Computed values

Al1 Au1 Sr1 [P6_3/mmc]
functional: r²SCAN
magnitude of CQ(Al): 12.9 MHz
highest zero-field quadrupole resonance frequency of the Al nuclei: 3.88 MHz